Simulation summary

| Compound | Space group | System | Method | Remark | Result | experiment |
|---|---|---|---|---|---|---|
| Al$_{x}$Zr$_{1-x}$B$_{2}$ (x = 0.5) | P6/mmm | randomly mixed alloy | DFT (r2SCAN) | - | heat of formation -0.5 eV/atom | - |
| B4 ZnO | - | Mg$_{\mathrm{i}}$ defect, optimal growth conditions for forming the defect | r2SCAN with HSE06 band edges | further charges may be stable | defect formation energy at the valence band maximum (q = +2) -1.71 eV; defect formation energy at the valence band maximum (q = +1) 0.68 eV; defect formation energy at the valence band maximum (q = 0) 3.18 eV | - |
| wurtz-stannite Li$_{2}$CdSiS$_{4}$(120) surface | - | Li-terminated, with S, Cd, a half layer of S and S beneath, from the bulk band edges | hybrid DFT (HSE06) | - | CBM depth below vacuum 2.7 eV | - |
| Li$_{2}$Pt(IO$_{3}$)$_{6}$ | P3 | Vac$_{\mathrm{O}}$ defect, Wyckoff 3d, x = 0.22, y = 0.12, z = 0.22 | hybrid DFT (HSE06) | - | (0/+2) thermodynamic transition level above the valence band edge 1.42 eV; (0/+2) thermodynamic transition level below the conduction band edge 2.12 eV | - |
| MnP$_{4}$ (manganese phosphide) | Cc | (010) surface plane, terminated by 2 P, with P beneath, from the bulk band edges | DFT (r2SCAN) | - | ionization potential 5.1 eV | - |
| Lu2BiO2 | I4/mmm | (001) surface, ending in half a plane of Bi over Lu | DFT (r2SCAN) | - | out-of-plane displacement of outer bismuth atoms (positive away from the slab centre) -0.02 Å | - |
| CuInSeS | Cc | N$_{\mathrm{Se}}$ defect, optimal growth conditions for forming the defect | r2SCAN with HSE06 band edges | - | formation energy (E$_{F}$ = E$_{g}$/2) 2.84 eV | - |
| delafossite EuCuO$_{2}$(0001) surface | - | terminated by a half layer of Cu, with O beneath | DFT (r2SCAN) | - | out-of-plane displacement of outer copper atoms (positive away from the slab centre) -1.02 Å | - |
| D019 WIr$_{3}$(10$\bar{1}$0) surface | - | terminated by 2 Ir, with WIr beneath | DFT (r2SCAN) | - | work function φ 5.2 eV | - |
| Zn$_{2}$SeS | R3m | F$_{\mathrm{S}}$ defect | hybrid DFT (HSE06) | - | (-1/+1) thermodynamic transition level above the valence band edge 2.11 eV; (-1/+1) thermodynamic transition level below the conduction band edge 0.51 eV | - |
| BaTiO$_{3}$ (barium titanium oxide) | P6$_{3}$/mmc | (10$\bar{1}$1) surface plane, terminated by BaO$_{2}$ (out of BaO$_{3}$), with Ba beneath, from the bulk band edges | DFT (r2SCAN) | - | CBM depth below vacuum 2.2 eV | BaTiO3 (P4mm): electron affinity = 3.82 eV |
| HgCdTe2 | P-4m2 | Fe on Cd's site, in the growth that favours it most | r2SCAN+rVV10 with HSE06 band edges | - | defect formation energy at the valence band maximum (q = +1) 0.08 eV; defect formation energy at the valence band maximum (q = 0) 0.39 eV; defect formation energy at the valence band maximum (q = -1) 1.52 eV | - |